We ran r²SCAN on ordered In0.5GaAl0.5O3 (C2/c) and found that its formation energy per atom is -2.30 eV atom⁻¹. We ran r²SCAN on TiAg3 (P4/nmm) and found that its V/N is 17.2 Å³ per atom. We ran r²SCAN on Ca3RhGa3 (Cmcm) and found that its shear modulus of elasticity is 25 GPa and its Young's modulus E is 64 GPa. When B on Ge's site in Ag2GeS3 (Cmc21) is calculated with r2SCAN, against HSE06's band edges, the donor level below the CBM is 1.38 eV, the acceptor energy level EA measured from the top of the valence band is 0.25 eV and the energy separation between the deepest defect level and the nearest band edge is 0.25 eV.